Calculated properties

G0W0@r²SCAN, with spin-orbit coupling where it matters, at 300 K run on zinc-blende GaAs in F-43m finished: p-type DOS effective mass m_d* at the G₀W₀ level = 0.62 mₑ
DFT (PBEsol) run on LiRuIn2 in No. 225 finished: crystallographic density D_x = 8.45 g/cm3, energy above the convex hull of competing phases = 45 meV per atom, total DOS at the Fermi energy = 0.50 per eV per atom
r²SCAN with independent particles and HSE06's gap, where absorption reaches 1 per μm run on Ba2ZnGe2O7 in P-421m, gap: HSE06, wavelength: 589, thickness: 500 (remark: by direct transitions alone, 0.16 eV above the indirect gap) finished: threshold energy hν for an absorption coefficient of 1 per micron = 5.22 eV
DFT (r2SCAN) run on titanium(IV) carbonate (Ti(CO3)2) in No. 205 finished: bulk elastic modulus = 60 GPa
hybrid DFT (HSE06) run on ThRhSb in F-43m finished: magnetic moment per atom = 0.00 μ_B/atom
DFT (r2SCAN) run on Cu2CdIn2Se5 in No. 8 finished: enthalpy of formation = -0.59 eV/atom
Boltzmann equation in the hybrid HSE06 run on 9R perovskite barium metasilicate, temperature: 300 finished: mean phonon thermal conductivity at 300 K from Boltzmann transport with the HSE06 hybrid functional = 4.14 W m-1 K-1, lowest principal lattice thermal conductivity (LTC) at 300 K from an HSE06 phonon BTE calculation = 3.28 W m-1 K-1, ratio of maximum to minimum directional lattice thermal conductivity at 300 K from the Boltzmann transport equation with HSE06 = 1.78, HSE06-BTE average phonon linewidth normalized by frequency at 300 K = 5.02 %, off-diagonal share of the lattice thermal conductivity at 300 K in an HSE06 BTE calculation = 15.51 %
DFT (r2SCAN) run on SrPd2P2 in No. 139 finished: bulk elastic modulus = 112 GPa
r²SCANh run on SrAl2SiO3N2 in No. 19 finished: magnetic moment per atom = 0.00 μ_B/atom
DFT (r2SCAN) run on Gd3AsO7 in No. 62 finished: crystallographic density D_x = 7.82 g/cm3, energy above the convex hull of competing phases = 33 meV per atom, atomization energy per atom = 6.23 eV/atom
r²SCAN0 run on SrB4O7 in Pmn21 (remark: without LO-TO splitting) finished: highest-frequency Γ mode without LO–TO splitting = 1393 cm-1
DFT (r2SCAN) run on TbCuO2 in R-3m finished: cell volume per atom = 15.6 Å^3/atom